We ran DFT (r2SCAN) on Hf<sub>3</sub>Pd<sub>2</sub>In<sub>3</sub> (P-62m) and found that its incompressibility is 125 GPa.

When Ba<sub>3</sub>Al<sub>2</sub>Bi<sub>4</sub> (C2/c) is calculated with r²SCAN+rVV10, the incompressibility is 30 GPa.

We ran DFT (r2SCAN) on Pd<sub>8</sub>Si<sub>2</sub>Bi (C2/m) and found that its incompressibility is 148 GPa.

When Nb<sub>5</sub>PdPt<sub>4</sub> (P4/mmm) is calculated with DFT (r2SCAN), the incompressibility is 239 GPa.

When Ba<sub>2</sub>Al<sub>2</sub>Sb<sub>3</sub> (C2/m) is calculated with r²SCAN+rVV10, the incompressibility is 36 GPa.

When AlRhF<sub>6</sub> (R-3) is calculated with DFT (r2SCAN), the incompressibility is 55 GPa.

When ordered SrTe<sub>0.75</sub>Se<sub>0.25</sub> (P2/c) is calculated with r²SCAN+rVV10, the incompressibility is 39 GPa.

When ScIr5 (Cmmm) is calculated with DFT (r2SCAN), the incompressibility is 292 GPa.

We ran r²SCAN+rVV10 on CaLaCuTeS<sub>2</sub> (Cmcm) and found that its incompressibility is 43 GPa.

We ran DFT (r2SCAN) on Fe2VTe4 (C2/m) and found that its incompressibility is 22 GPa.

When FeIr<sub>3</sub> (P6<sub>3</sub>/mmc) is calculated with DFT (r2SCAN), the incompressibility is 306 GPa.

We ran r²SCAN+rVV10 on La4GeTe2Se (P2/m) and found that its incompressibility is 63 GPa.

When defect chalcopyrite ZnGa<sub>2</sub>S<sub>4</sub> is calculated with DFT (r2SCAN), the incompressibility is 51 GPa.

When tetragonal TlS (I4/mcm) is calculated with r²SCAN+rVV10, the incompressibility is 34 GPa. When it is measured, the bulk modulus is 29 GPa (TlSe type (TlS I), polycrystal, 298 K, high-pressure X-ray diffraction).

We ran DFT (r2SCAN) on ScCuGe (P6<sub>3</sub>mc) and found that its incompressibility is 112 GPa.

When Pt12Si5 (P4/n) is calculated with DFT (r2SCAN), the incompressibility is 219 GPa.

When MgFeIrO<sub>6</sub> (P-31c) is calculated with r²SCAN+U, the incompressibility is 168 GPa.

When Ni5PdP2 (Immm) is calculated with DFT (r2SCAN), the incompressibility is 194 GPa.

When ZrRu<sub>5</sub>Al<sub>4</sub> (P4/mmm) is calculated with DFT (r2SCAN), the incompressibility is 211 GPa.

When CrW<sub>3</sub>(PO<sub>4</sub>)<sub>6</sub> (P1) is calculated with r²SCAN+U, the incompressibility is 61 GPa.

We ran DFT (r2SCAN) on MgPt<sub>4</sub>Ga<sub>2</sub>Al (R-3m) and found that its incompressibility is 148 GPa.

We ran DFT (r2SCAN) on Mn<sub>2</sub>Pd<sub>3</sub>Pt<sub>3</sub> (Pmmm) and found that its incompressibility is 191 GPa.

When ScMg3Pd4 (P4/mmm) is calculated with DFT (r2SCAN), the incompressibility is 107 GPa.

We ran DFT (r2SCAN) on ScAl<sub>2</sub> (P6<sub>3</sub>/mmc) and found that its incompressibility is 95 GPa.